Simulation summary

C<sub>6</sub>H<sub>8</sub>Cl<sub>2</sub>N<sub>2</sub>O<sub>2</sub>Zn (Pc) / r2SCAN with spin–orbit coupling / VB spin splitting 9 meV / spin splitting of the conduction band 0.00 meV
Ba<sub>2</sub>YNbO<sub>6</sub> (Fm-3m) / r2SCAN with spin–orbit coupling / VB spin splitting 0.00 meV / linear spin-splitting coefficient for holes 0.00 eV Å / conduction-band split-off energy 0.069 eV / spin splitting of the conduction band 0.00 meV / spin-splitting parameter α of the conduction band 0.00 eV Å